[r2SCAN+U and HSE06] NiAlS2 (I212121): highest polar longitudinal frequency = 493 cm-1
[HSE06 + spin-orbit coupling] BaHCl (P4/nmm), holes: Seebeck coefficient at 900 K (doping 1e+18 per cm³) = 805 μV/K, Seebeck coefficient at 900 K (doping 1e+19 per cm³) = 607 μV/K, Seebeck coefficient at 900 K (doping 1e+20 per cm³) = 409 μV/K, Seebeck coefficient at 900 K (doping 1e+21 per cm³) = 214 μV/K
[r2SCAN+rVV10] ZnBa2Se3 (Pnma, orthorhombic): volume = 29.5 Å³ per atom
[DFT-r2SCAN] MgLa2O2Se2 (P-4m2, tetragonal), for T = 600 K: cubic forces at classical thermal displacements percent of harmonic = 23, four phonon percent of heat carrying phonons scattering = 14, tunnelling percent of conductivity = 5
[r2SCAN+rVV10 and r2SCAN] HgCdTe2 (Cm): mean electronic permittivity = 10.11
[r2SCAN and HSE06] EuTaO4 (P2/c): strongest infrared line = 628 cm-1, strongest infrared line's intensity = 1375 km/mol, total infrared intensity = 6524 km/mol, highest polar longitudinal frequency = 833 cm-1
[DFT-r2SCAN] TlScS2O8 (P-3m1, trigonal) (remark: has imaginary modes): most imaginary phonon frequency = -83 cm-1, highest phonon frequency = 1283 cm-1
[DFT-HSE06] Fe(CO3)(O2) (P1): electronic permittivity = 4.48, refractive index = 2.12, birefringence = 0.646, reflectance below the gap = 0.128, electronic polarisability = 9.57 Å³ per formula unit
[DFT-r2SCAN] Heusler InPd2Sc (Fm-3m, cubic): mean phonon frequency (Sc) = 195 cm-1, mean phonon frequency (Pd) = 94 cm-1, mean phonon frequency (In) = 125 cm-1
[DFT-r2SCAN] orthorhombic ZrCaO3 (Pnma, orthorhombic), for T = 600 K: median free path (heat carriers) = 11 nm, median speed (heat carriers) = 3.7 km/s, median lifetime (heat carriers) = 2.5 ps
[DFT-r2SCAN] MgGaON (Pca21) (remark: signs depend on the cell's orientation): piezoelectric stress coefficient (e15) = 0.42 C/m², piezoelectric stress coefficient (e24) = 0.45 C/m², piezoelectric stress coefficient (e31) = 0.55 C/m², piezoelectric stress coefficient (e32) = 0.52 C/m², piezoelectric stress coefficient (e33) = -1.23 C/m²
[r2SCAN + spin-orbit coupling] InOCl (Pmmn, orthorhombic), valence-band holes: Seebeck coefficient at 900 K (doping 1e+18 per cm³) = 825 μV/K, Seebeck coefficient at 900 K (doping 1e+19 per cm³) = 627 μV/K, Seebeck coefficient at 900 K (doping 1e+20 per cm³) = 428 μV/K, Seebeck coefficient at 900 K (doping 1e+21 per cm³) = 229 μV/K